With transition-state theory on r2SCAN+rVV10, we obtain for dicarbonyl(cyclopentadienyl)cobalt adsorbed on a full inhibitor layer of acetic acid (bound by AcOH → C2H3O2* + ½ H2; 6.7 per nm²) on bare Cu(111) (1.48 nm² cell, gas at 10 Pa) (remark: not checked against measurements; with estimated vibrations) a log10 of the equilibrium fractional coverage by the intact molecule, ignoring reactions (250 °C) of -9.7. Calculations on the reaction RuO4 → RuO3* + O* at a full inhibitor layer of benzaldehyde (bound by benzaldehyde → benzaldehyde*; 2.2 per nm²), less one molecule per cell, on clean TiN(100) (1.78 nm² cell) with rev-vdW-DF2//r2SCAN+rVV10 (remark: not checked against measurements; its electronic state is in doubt; other bonds change too) yield a reaction energy (from the separated reactants to the adsorbed products) of -7.20 eV. With r2SCAN+rVV10, we obtain for H2 adsorbed on a full inhibitor layer of bis(dimethylamino)dimethylsilane (bound by SiMe2(NMe2)2 + H* → SiC4H12N* + C2H7N; 2.0 per nm²) on a-MoO$_3$ surface (4.1 OH nm⁻²) representing the native oxide of molybdenum (1.46 nm² cell) (remark: one patch of a glass that a learned potential made) a shortest distance from the molecule's H to the surface's Mo of 3.43 Å and a net Bader charge of the adsorbed molecule of 0.00 e. Calculations on MoF6 adsorbed on a full inhibitor layer of butanethiol (bound by BuSH → C4H9S* + ½ H2; 5.9 per nm²) on Mo (110), bare (1.54 nm² cell) with r2SCAN+rVV10 (remark: not checked against measurements; the adsorbed precursor is ionized, so this holds only at about one per cell) yield a molecular adsorption energy (negative if bound) of -1.55 eV. With transition-state theory on rev-vdW-DF2//r2SCAN+rVV10, we obtain for the reaction O-H* + HfCpCl3 → O-HfCl3* + CpH (HfCpCl3 = trichloro(cyclopentadienyl)hafnium) on disordered RuO$_2$ on Ru(0001) with an OH density of 3.8 nm⁻² (ruthenium native-oxide model) (1.57 nm² cell, gas at 10 Pa) (remark: this method missed its lab check on sticking probabilities; a structure isn't fully relaxed; includes a change of the surface's moments; its electronic state is in doubt; one patch of a glass that a learned potential made) a Arrhenius activation energy of the reaction from the adsorbed state (250 °C) of 0.89 eV and a log10 of the rate constant of the reaction from the adsorbed state in s⁻¹ (250 °C) of 4.9. Calculations on the reaction [C5H14NSi]* + Hf(NMe2)4 → NMe2* + [C5H14NSi]Hf(NMe2)3* (Hf(NMe2)4 = tetrakis(dimethylamido)hafnium) at a full inhibitor layer of (dimethylamino)trimethylsilane (bound by SiMe3(NMe2) → SiC5H14N* + ½ H2; 2.2 per nm²) on Ru (10$\bar{1}$0), bare (0.92 nm² cell, gas at 10 Pa) with transition-state theory on optB88-vdW//r2SCAN+rVV10 (remark: not checked against measurements; a structure isn't fully relaxed; crowded by its periodic images; from a constrained structure, not a true saddle; its electronic state is in doubt; r2SCAN+rVV10's magnetism here may be an artefact; the final products' energy is unknown; with estimated vibrations) yield a log10 of the net rate per site in s⁻¹, ignoring competing reactions (150 °C) of -31.9, a log10 of the net rate per site in s⁻¹, ignoring competing reactions (250 °C) of -26.7 and a log10 of the net rate per site in s⁻¹, ignoring competing reactions (350 °C) of -23.5. With optB88-vdW//r2SCAN+rVV10, we obtain for bis(ethylcyclopentadienyl)ruthenium adsorbed on a full inhibitor layer of (dimethylamino)trimethylsilane (bound by SiMe3(NMe2) + H* → SiC3H9* + C2H7N; 2.5 per nm²) on amorphous Si$_2$N$_2$O slab bearing NH$_2$ (1.7 nm⁻²), OH (3.4 nm⁻²) and NH (3.4 nm⁻²) (1.18 nm² cell) (remark: not checked against measurements; one patch of a glass that a learned potential made; the slab has a lower form) a molecular adsorption energy (negative if bound) of -0.88 eV. With transition-state theory on HSE06-D3(BJ)//r2SCAN+rVV10, we obtain for the reaction O-H* + LaCp3 → O-La(C5H5)2* + CpH (LaCp3 = tris(cyclopentadienyl)lanthanum) at a full inhibitor layer of aniline (bound by aniline + OH* → C6H6N* + H2O; 4.2 per nm²), less one molecule per cell, on a-HfO$_2$ with a surface OH coverage of 6.7 per nm² (1.19 nm² cell, gas at 10 Pa) (remark: not checked against measurements; a surface atom is drawn up, over an unknown barrier; an unconfirmed saddle; one patch of a glass that a learned potential made; with estimated vibrations) a log10 of the rate constant of the reaction from the adsorbed state in s⁻¹ (250 °C) of -7.4. Calculations on MoF6 adsorbed on GaN(0001) surface terminated by OH on three quarters of the top Ga and by H$_2$O on the remaining quarter (1.05 nm² cell) with transition-state theory on rev-vdW-DF2//r2SCAN+rVV10 (remark: not checked against measurements; includes a surface proton's move; the polar slab has an unscreened field; the slab has a lower form) yield a Arrhenius activation energy of molecular desorption (250 °C) of 1.29 eV, a log10 of the rate constant of molecular desorption in s⁻¹ (150 °C) of 3.6, a log10 of the rate constant of molecular desorption in s⁻¹ (250 °C) of 6.6, a log10 of the rate constant of molecular desorption in s⁻¹ (350 °C) of 8.6 and a log10 of the rate constant of molecular desorption in s⁻¹ (450 °C) of 10.0. Calculations on the reaction Mo(CO)6 → Mo(CO)5* + CO on Si(100)(2×1) saturated with one NH$_2$/H pair per dimer (all NH$_2$ on one side of the row) (1.18 nm² cell) with r2SCAN+rVV10 (remark: not checked against measurements) yield a reaction energy (from the separated reactants to the adsorbed products) of 0.15 eV, a reaction energy (from the separated reactants to the separated products) of 0.30 eV and a desorption energy of the gaseous product of 0.15 eV. Calculations on the reaction O-H* + Ru(tmm)(CO)3 → O-Ru(CO)3(tmm·H)* (Ru(tmm)(CO)3 = tricarbonyl(trimethylenemethane)ruthenium) at a full inhibitor layer of (dimethylamino)dimethyl(octyl)silane (bound by SiMe2(nOct)(NMe2) + H* → SiC10H23* + C2H7N; 2.8 per nm²) on a-SiO$_2$ with a surface OH coverage of 4.1 per nm² (1.45 nm² cell) with ωB97M-V//r2SCAN+rVV10 (remark: not checked against measurements; from a constrained structure, not a true saddle; one patch of a glass that a learned potential made; the slab has a lower form) yield a transition-state energy (relative to the separated reactants) of 3.07 eV, an activation barrier (from the adsorbed state) of 3.93 eV and a shift of the transition-state energy by the inhibitor (inhibited less uninhibited surface, each at its best site) of 2.94 eV. With ωB97M-V//r2SCAN+rVV10, we obtain for the reaction Ru(tmm)(CO)3 → Ru(tmm)(CO)2* + CO (Ru(tmm)(CO)3 = tricarbonyl(trimethylenemethane)ruthenium) on bare amorphous Al$_2$O$_3$ surface (1.11 nm² cell) (remark: not checked against measurements; one patch of a glass that a learned potential made) a reaction energy (from the separated reactants to the adsorbed products) of -0.21 eV, a reaction energy (from the separated reactants to the separated products) of -0.04 eV and a desorption energy of the gaseous product of 0.17 eV. Calculations on Si3H8 adsorbed on Si$_{0.5}$Ge$_{0.5}$(100)-(2×1) slab with one Cl adsorbed on each atom of the surface dimers (1.22 nm² cell, gas at 10 Pa) with transition-state theory on rev-vdW-DF2//r2SCAN+rVV10 (remark: not checked against measurements; one random arrangement of the alloy) yield a log10 of the equilibrium fractional coverage by the intact molecule, ignoring reactions (250 °C) of -9.8. With r2SCAN+rVV10, we obtain for the reaction O-H* + Mo(cht)(CO)3 → O-Mo(CO)3(cht·H)* (Mo(cht)(CO)3 = tricarbonyl(cycloheptatriene)molybdenum) on wurtzite CoO(0001) with 5.7 bridging OH per nm² (a model of native cobalt oxide) (1.40 nm² cell) (remark: not checked against measurements) a reaction energy (from the separated reactants to the adsorbed products) of -0.56 eV. With transition-state theory on rev-vdW-DF2//r2SCAN+rVV10, we obtain for MoCl5 adsorbed on a full inhibitor layer of octylphosphonic acid (bound by OctPO3H2 → PC8H18O3* + ½ H2; 5.4 per nm²) on W (110), bare (1.48 nm² cell) (remark: not checked against measurements; each molecule is taken to wait as the bound ion; the adsorbed precursor is ionized, so this holds only at about one per cell; with estimated vibrations) a Arrhenius activation energy of molecular desorption (400 °C) of 1.31 eV, a log10 of the rate constant of molecular desorption in s⁻¹ (250 °C) of 4.2, a log10 of the rate constant of molecular desorption in s⁻¹ (400 °C) of 7.0 and a log10 of the rate constant of molecular desorption in s⁻¹ (550 °C) of 8.8. Calculations on the initial uptake of bis(acetylacetonato)dicarbonylruthenium with no inhibitor on pristine Mo(110) compared to a-SiO$_2$ with a surface OH density of 4.1 per nm² (precursor at 10 Pa) with transition-state theory on r2SCAN+rVV10 (no better than guessing on published processes) (remark: this method missed its lab check on sticking probabilities; first steps on ideal surfaces, not a film's selectivity; one patch of a glass that a learned potential made; the slab has a lower form; this approach missed its lab check on selectivity; uptake on Mo(110) may be too high; uptake on SiO2 is rough) yield a log10 of the uptake rate on Mo(110) over that on SiO2 (250 °C) of 11.9 and a log10 of the uptake rate on Mo(110) over that on SiO2 (350 °C) of 10.4.